Calculations on orthorhombic AgAl3 (Cmmm) (uniaxially strained by -0.8% along [010]) with EAM (force field) yield an energy relative to the unstrained cell of 0.199 meV/atom and a uniaxial stress, positive in tension of -0.484 GPa.
Calculations on tetragonal ThPt2Ge2 (P4/nmm) (+1% equibiaxial strain in (001)) with PET-OMat-S (machine-learned potential) yield an energy relative to the unstrained cell of 1.406 meV/atom and a mean in-plane stress, positive in tension of 1.104 GPa.
With DFT-r2SCAN, we obtain for GeTiO4 (F-43m) (-1.5% biaxial strain in the (001) plane) an energy relative to the unstrained cell of 2.510 meV/atom and a mean in-plane stress, positive in tension of -1.095 GPa.
With DFT-PBE, we obtain for tetragonal Hg2SeS (P-4m2) (-2.4% equibiaxial strain in (100)) an energy relative to the unstrained cell of 7.557 meV/atom and a mean in-plane stress, positive in tension of -1.743 GPa.
With PET-OMat-S (machine-learned potential), we obtain for breithauptite (NiSb) (P63/mmc) (+1.5% biaxial strain in the (0001) plane) an energy relative to the unstrained cell of 3.492 meV/atom and a mean in-plane stress, positive in tension of 2.188 GPa.
With PET-OMat-S (machine-learned potential), we obtain for Cd4SeSTe2 (Pm) (+1.2% biaxial strain in the (001) plane) an energy relative to the unstrained cell of 1.782 meV/atom and a mean in-plane stress, positive in tension of 0.739 GPa.
With SevenNet-l3i5 (machine-learned potential), we obtain for a sheet of MoS2 (-1.6% biaxial strain in its plane) an energy relative to the unstrained cell of 8.043 meV/atom and a mean in-plane stress, positive in tension of -2.855 N/m.
With PET-OMat-S (machine-learned potential), we obtain for BaCd2P2 (P-3m1) (-0.8% biaxial strain in the (0001) plane) an energy relative to the unstrained cell of 1.136 meV/atom and a mean in-plane stress, positive in tension of -0.882 GPa.
With rigid-ion Morse (force field), we obtain for monoclinic Li2NiZrO4 (C2/m) (under uniaxial strain of -2.4% in the [010] direction, other dimensions fixed) an energy relative to the unstrained cell of 5.617 meV/atom and a uniaxial stress, positive in tension of -7.512 GPa.
With MACE-MPA-0 (machine-learned potential), we obtain for TiPt2CoSi4 (Pm) (-0.75% uniaxial strain along [010]) an energy relative to the unstrained cell of 0.193 meV/atom and a uniaxial stress, positive in tension of -0.578 GPa.
Calculations on trigonal In2CS (P3m1) (+2% equibiaxial strain in (0001)) with DFT-PBEsol yield an energy relative to the unstrained cell of 8.543 meV/atom and a mean in-plane stress, positive in tension of 3.297 GPa.
With MACE-MPA-0+D3(BJ) (machine-learned potential), we obtain for monoclinic InGa5P3As3 (Pm) (uniaxially strained by +2% along [001]) an energy relative to the unstrained cell of 2.725 meV/atom and a uniaxial stress, positive in tension of 1.930 GPa.